Calculated properties

Task: estimate the r2SCAN result for RbBi2F7 (space group Pmmn) (window: 50 100).
Answer: strongest IR peak position (50–100 cm⁻¹) 76 cm-1, integrated intensity of the strongest infrared band in the 50–100 cm⁻¹ region 23 km/mol per formula unit, summed intensity of all IR-active modes within 50–100 cm⁻¹ per unit volume 0.23 km/mol per Å³, intensity of the strongest IR band in the 50–100 cm⁻¹ region relative to the total IR intensity at all frequencies 1 % and frequency of the highest optical mode at q = 0 neglecting LO–TO splitting 439 cm-1

Task: estimate the r2SCAN, from the optical spectrum result for Cu2ZrMg (space group Fm-3m).
Answer: plasma frequency ω_p of the free electrons 4.34 eV

Task: estimate the HSE06 result for PbRu(CN)4 (space group P21).
Answer: computed E_g 2.82 eV

Q: What does r2SCAN give for Ni2Sr5Se3 (space group Cmmm)?
A: The magnetic moment per atom is 0.00 Bohr magnetons per atom.

Task: estimate the PBE result for ZrTcZn (space group Cmcm).
Answer: volume 17.3 Å^3/atom

Task: estimate the an optimally tuned hybrid (PBE-based, with a spin-orbit correction) result for Ga4In2O9 (space group P63/mcm).
Answer: computed band gap indirectness (E_dir − E_g) from the optimally tuned hybrid 0.12 eV

Q: What does r2SCAN+D4 give for LiIBr2 (space group P42/m)?
A: The enthalpy of formation is -0.84 eV per atom.

Task: estimate the G₀W₀@r2SCAN, before the exciton result for AgBa2NaO4 (space group I4/mmm).
Answer: computed E_g (G0W0, no excitonic correction) 3.11 eV